First-principles data

Compound; Symmetry; Method; Calculated minimum direct band gap [eV]; lab value
K2Be5H12 (potassium beryllium hydride); #1; HSE06; 6.24; -
thallium tetrathiophosphate; #63; r2SCAN; 2.41; Tl3PS4 (Pnma): band gap = 2.2 eV (from P K emission and absorption edges, error 0.3 eV, X-ray emission and absorption)
ZrSe2S; #62; HSE06; 1.62; -
chalcopyrite zinc tin arsenide; -; HSE06; 0.70; band gap = 0.67 eV